Simulation summary

Q: What does PBEsol+DMFT give for V$_{3}$O$_{7}$ (Pmmn)?
A: The largest paramagnetic-state d-shell local moment at long times is 0.962 μ_B and the largest instantaneous d-shell magnetic moment is 1.659 μ_B.